Simulation summary

Calculations on the aqueous oxidation of the Si-Si bond of SiH3-SiH3 (a cluster model of silicon) by H2O2 with HCl (+3 explicit H2O, [preassociated etchant] = 1 M, stepwise oxidation) with DLPNO-CCSD(T)/CBS//B3LYP-D4 plus ωB97M-V/SMD solvation (remark: this method missed its lab check) yield a Gibbs free energy of the reactant complex relative to the separated reactants at 25 °C of 35.0 kJ mol⁻¹, a G(adduct intermediate) − G(separated reactants) at 25 °C of 141.8 kJ mol⁻¹ and a ΔG(separated reactants → product complex) at 25 °C of -486.5 kJ mol⁻¹.
Calculations on gaseous HfCp2Br2 (name: dibromobis(cyclopentadienyl)hafnium) with binary-encounter-Bethe (BEB) theory on G0W0 levels//ωB97X-D3(BJ) (remark: not checked against measurements) yield a k_iz (Maxwellian, T_e = 2 eV) of 1.6e-15 m³/s, a k_iz (Maxwellian, T_e = 3 eV) of 1.1e-14 m³/s, a k_iz (Maxwellian, T_e = 5 eV) of 6.4e-14 m³/s and a k_iz (Maxwellian, T_e = 10 eV) of 2.9e-13 m³/s.